Calculated properties

- Ga$_5$AlN$_6$ [No. 157], (10$\bar{1}$0) face, 4.8 Å thick layer: PBE0@PBE ionization energy 6.79 eV
- Ti3MoSi4 [Pmmm], under -1.5% of biaxial strain in the (010) plane (on the ordered crystal's own axes): DFT-PBE average DOS within approximately ±0.4 eV of the Fermi level 0.601 states/eV per atom
- B$_2$Te$_5$ [No. 87], (100) face, 11.5 Å thick layer: PBEsol+D3(BJ) (remark: doubtful: it includes the strain energy of another functional's geometry) surface energy per unit area 0.56 J m⁻²
- Mo₃ReS₈ [Pmm2, orthorhombic], Se(S) defect (site 4 of 4), 1 out of 16: PBE+D3(BJ) average DOS within approximately ±0.4 eV of the Fermi level 0.212 states/eV per atom
- BN [No. 42], neutral H$_\text{i}$, +0.75% biaxial strain in the (010) plane, 24-atom supercell: DFT (LDA) (remark: doubtful: the moment doesn't fit the electron count, so bands are partly filled on this k-mesh) cell spin magnetic moment 0.573 μ_B, maximum spin magnetic moment on a single atom 0.019 μ_B
- TaNbC [No. 156], vanadium incorporated on the Nb sublattice, 1 of 9 replaced: DFT (r2SCAN) length of lattice vector a 3.112 angstrom, c-axis length 4.944 angstrom, average bond length at the dopant site (3 nearest neighbors) 2.103 angstrom, relative change in mean atomic volume -1.143 %
- MnP-type NiSi, (100) face, 5.2 Å thick layer: DFT-PBE average DOS within approximately ±0.2 eV of the Fermi level 0.731 states/eV per atom
- diamond-cubic Ge: PBE+rVV10L (remark: doubtful) average DOS within approximately ±0.2 eV of the Fermi level 0.018 states/eV per atom